1. trigonal Na2HfMoO6 (P-31c, No. 163): DFT-r2SCAN magnetic moment 0.00 μB/atom
2. LuAlO3 (Pnma): DFT-HSE06 calculated bandgap energy 7.76 eV
3. Ti2RuO6 (P42/mnm): DFT-r2SCAN magnetic moment 0.00 μB/atom
4. rhombohedral Sc3O2Se2 (R-3m, No. 166): DFT-r2SCAN bulk elastic modulus 111 GPa
5. trigonal Zr12BC6N5 (P-3m1, No. 164): DFT-PBEsol modulus of rigidity 179 GPa, elastic modulus 431 GPa
6. tetragonal LuFe4P2 (P42/mnm, No. 136): DFT-r2SCAN magnetic moment 1.45 μB/atom
7. tetragonal CsRb2Br2Cl (I4/mmm, No. 139): r2SCAN+rVV10 V/N 40.6 Å³/atom
8. Ag2HfO3 (P31m), (11-20) surface: DFT-r2SCAN (remark: may be polar) surface energy γ 1.10 J/m²
9. hexagonal magnesium selenide (P63/mmc, No. 194): DFT-r2SCAN D_calc 3.49 g cm⁻³, decomposition energy ΔEd (compound minus competing phases) 48 meV per atom, energy of cohesion 3.54 eV atom⁻¹ [experiment: MgSe (halite type, Fm-3m): density 4.27 g/cm³; MgSe (phase not stated): cohesive energy 662 kJ/mol, or 3.43 eV per atom (heats of formation)]
10. triclinic GeSi38BC39As (P1, No. 1): DFT-r2SCAN decomposition energy ΔEd (compound minus competing phases) 42 meV per atom
11. trigonal Mg2ZrN2 (P-3m1, No. 164), (10-12) slab: r2SCAN+rVV10 vacuum work function 2.77 eV
12. tetragonal Hg7In2Se8S2 (P-4, No. 81): r2SCAN+rVV10 bulk elastic modulus 37 GPa
13. trigonal Hf3Pt2CuInSn2 (P3m1, No. 156), (11-20) slab: DFT-r2SCAN surface energy γ 1.95 J/m²
14. CaMg5MnO8 (Immm): DFT-HSE06 V/N 10.4 Å³/atom
15. tetragonal Sn(SO4)F2 (P4/n, No. 85): r2SCAN+rVV10 V/N 16.6 Å³/atom
16. cubic Ti2FeCo3Ga2 (Pn-3m, No. 224), (100) slab: DFT-r2SCAN surface energy γ 2.48 J/m²
17. Ni3Sn-type LaAl3 (P63/mmc), (10-10) surface: DFT-r2SCAN surface energy γ 1.02 J/m²
18. tetragonal NaBa4Lu2ScH6O6 (P4nc, No. 104): DFT-r2SCAN calculated bandgap energy 3.23 eV
19. SrLa5Al8Th2O24 (P-4m2), neutral O vacancy, O-rich: DFT-r2SCAN defect formation energy 6.73 eV
20. tetragonal Pd2Cu10AgAu11 (P-4m2, No. 115), (001) slab: DFT-r2SCAN surface energy γ 0.97 J/m²
21. ZrSn(BO3)2 (R-3): r2SCAN+rVV10 modulus of rigidity 47 GPa, elastic modulus 124 GPa
22. hexagonal Ni2Mo3O8 (P63mc, No. 186), (11-20) slab, slab: large: the study of adsorption in HSE06+D4 (starting from r2SCAN+rVV10's structures) HSE06-D4 adsorption energy of CO -0.76 eV
23. Ca7Ag16CdTe16 (P2/m): DFT-r2SCAN effective electron mass mn* in the direction of lowest mass 0.29 mₑ, maximum directional electron effective mass 3.61 mₑ, vertical energy gap from the conduction band edge to the next band up 1.56 eV, smallest vertical gap to the next band up among states near the conduction band edge 1.44 eV, splitting between the spin-up and spin-down conduction band minima 0.00 eV, mh* along the lightest direction 0.57 mₑ
24. rhombohedral Ti5C4O2 (R-3m, No. 166), (0001) slab: RPBE (remark: on (0001), next to O and Ti) Ea(H2(g) dissociative adsorption, RPBE) 2.61 eV, ETS for H2 dissociation in RPBE 2.61 eV
25. CsRbSn2I6 (P21/m): r2SCAN+rVV10 heat of formation -1.03 eV atom⁻¹
26. trigonal CoNi2CuGa6 (P3m1, No. 156): DFT-r2SCAN D_calc 7.92 g cm⁻³, decomposition energy ΔEd (compound minus competing phases) 13 meV per atom, energy of cohesion 3.78 eV atom⁻¹, total DOS at the Fermi energy 0.30 per eV per atom
27. tetragonal W2MoN3 (P4/mmm, No. 123), (110) slab: DFT-r2SCAN surface energy γ 2.24 J/m²
28. hexagonal K3Pd8Hg (P63/mmc, No. 194): DFT-r2SCAN V/N 19.8 Å³/atom
29. Ca2FeAlO5 (Pmc21): r2SCAN+U largest atom-resolved magnetic moment 3.71 μB, magnetization 0.00 T, magnetic energy difference ΔE = E_other − EFM (lowest-energy other order) -103 meV per magnetic atom
30. orthorhombic Rb2Li2HfTe4 (C222, No. 21), (021) slab: r2SCAN+rVV10 surface energy γ 0.32 J/m²
31. tetragonal CsThIr4Ge4 (P4/nmm, No. 129): DFT-PBEsol magnetic moment 0.00 μB/atom
32. tetragonal LaCoGe (P4/nmm, No. 129): DFT-PBEsol heat of formation -0.64 eV atom⁻¹